Calculated properties

| crystal | space group | system | theory | result |
|---|---|---|---|---|
| Sc2In3GaN6 | Cm | P_N (site 6 of 6), 1-in-24 replacement | DFT-r2SCAN | lattice parameter along the a axis 10.21 angstrom; lattice parameter b 4.643 angstrom; c 6.444 angstrom; mean distance between the dopant and its 6 nearest neighbours 2.458 angstrom; change in cell volume per atom 3.125 % |
| Cu2CdIn2Se5 | Cm | (010) surface, 8.3 Å film | DFT-PBEsol | surface energy per unit area 0.40 J m-2 |
| FePd3Cu | Cmcm | - | WC | density of states N(E) averaged over approximately EF ± 0.2 eV 0.552 states/eV per atom; DOS spin polarization near EF -43.61 %; highest spin moment of any atom 3.183 Bohr magnetons |
| HfTi2Si2 | P4/mbm | (100) facet, thickness t = 6.9 Å | PBEsol+DMFT | max. long-lived d moment (PM state) 0.277 Bohr magnetons; largest instantaneous d-shell magnetic moment 1.667 Bohr magnetons; effective mass enhancement 1.129 |